DFT results

| formula | space group | system | functional | remark | total magnetization of the cell [μB] | maximum local spin moment [μB] |
|---|---|---|---|---|---|---|
| TaNbO5 | Pmm2, orthorhombic | substitutional molybdenum on the tantalum site (Mo_Ta) (7-fold site), 1 in every 4 substituted | PBE | doubtful | 0.913 | 0.560 |
| Al3B5N8 | Cm, monoclinic | neutral boron-site vacancy (V_B) (site 4 of 5), 32 atoms per supercell | PBE | doubtful: the moment doesn't fit the electron count, so bands are partly filled on this k-mesh | 1.187 | 0.486 |
| magnesium germanium nitride (MgGeN2) | R3m, rhombohedral | substitutional carbon on the nitrogen site (C_N) (next to 3 Ge and 1 Mg), 1 in every 14 substituted | LDA | doubtful: the moment doesn't fit the electron count, so bands are partly filled on this k-mesh | 0.785 | 0.120 |
| Zr3SiO8 | P-43m | Ga substituting for Si, 1 in 4 | PBEsol | - | 0.999 | 0.041 |